karrooite (magnesium dititanate) [#63], under biaxial strain of +1.6% in the (010) plane by r2SCAN meta-GGA → elastic strain energy 5.185 meV/atom, mean biaxial stress (tension positive) 4.755 GPa
trigonal Pt2In3 intermetallic [#164], uniaxial strain ε = -3% along [0001] by DFT (PBEsol) (remark: doubtful) → elastic strain energy 8.414 meV/atom
K4WO5 [I4], -1% biaxial strain in the (110) plane by PET-OMat-S (machine-learned potential) → elastic strain energy 0.525 meV/atom, mean biaxial stress (tension positive) -0.497 GPa
cubic CrAu3 intermetallic [#221], under biaxial strain of -1% in the (001) plane by PET-OMat-S (machine-learned potential) → elastic strain energy 0.803 meV/atom, mean biaxial stress (tension positive) -0.735 GPa
rhombohedral CrRuIrGa intermetallic [#160], uniaxial strain ε = -2% along [1-100] by PET-OMat-S (machine-learned potential) → elastic strain energy 5.466 meV/atom, uniaxial stress (+ tensile, − compressive) -6.369 GPa
Rb2SiSb2 [Ibam], +1% biaxial strain in the (010) plane by r2SCAN meta-GGA → elastic strain energy 1.114 meV/atom, mean biaxial stress (tension positive) 0.446 GPa
orthorhombic gallium aluminum sulfide GaAlS3 [#36], -2.25% biaxial strain in (010), no Poisson relaxation by rev-vdW-DF2 → elastic strain energy 12.71 meV/atom, mean biaxial stress (tension positive) -4.628 GPa
monoclinic Cd5HgS3Te3 [#8], under biaxial strain of +0.8% in the (001) plane by PET-MAD-S 1.6 (machine-learned potential) → elastic strain energy 0.639 meV/atom, mean biaxial stress (tension positive) 0.438 GPa
monoclinic magnesium orthostannate [#12], uniaxial strain ε = -0.75% along [100] by rigid-ion Morse (force field) → elastic strain energy 0.312 meV/atom, uniaxial stress (+ tensile, − compressive) -1.169 GPa
monoclinic Cd3Be2STe4 [#8], under +1.5% shear between [010] and [100] by DFT (PBEsol) → elastic strain energy 0.305 meV/atom, shear stress τ 0.243 GPa
RuZn7 [Fm-3m], -2% uniaxial strain along [001] by DFT (PBEsol) (remark: doubtful) → elastic strain energy 2.105 meV/atom
orthorhombic RuRhCo6 intermetallic [#25], under biaxial strain of +2% in the (001) plane by PET-OMat-S (machine-learned potential) → elastic strain energy 10.49 meV/atom, mean biaxial stress (tension positive) 6.944 GPa